## RhIrZn2 in Cm
DFT-r2SCAN results
lightness (L*): 82
a* coordinate in CIELAB color space: -1
b* (CIELAB color): -1
CIELAB chroma C*: 2

## Sr5Zn4Ga in P4/mmm
DFT-r2SCAN results
lightness (L*): 83
a* coordinate in CIELAB color space: -1
b* (CIELAB color): 0.00
CIELAB chroma C*: 1

## Sc4MgSb5 in Immm
r²SCAN+rVV10 results
lightness (L*): 72
a* coordinate in CIELAB color space: -1
b* (CIELAB color): -1
CIELAB chroma C*: 1

## ZrRuZn2 in Pmmn
DFT-r2SCAN results
lightness (L*): 79
a* coordinate in CIELAB color space: 1
b* (CIELAB color): 1
CIELAB chroma C*: 2

## TiNb5C6 in C2/m
DFT-r2SCAN results
lightness (L*): 67
a* coordinate in CIELAB color space: 4
b* (CIELAB color): 3
CIELAB chroma C*: 5

## V2FeCoIr2Al2 in P-4m2
DFT-r2SCAN results
lightness (L*): 76
a* coordinate in CIELAB color space: 1
b* (CIELAB color): -7
CIELAB chroma C*: 7

## NbRh5Ge in P4/mmm
DFT-r2SCAN results
lightness (L*): 80
a* coordinate in CIELAB color space: -2
b* (CIELAB color): -6
CIELAB chroma C*: 6

## Nb4C2SbS in P-6m2
DFT-r2SCAN results
lightness (L*): 81
a* coordinate in CIELAB color space: 1
b* (CIELAB color): 10
CIELAB chroma C*: 10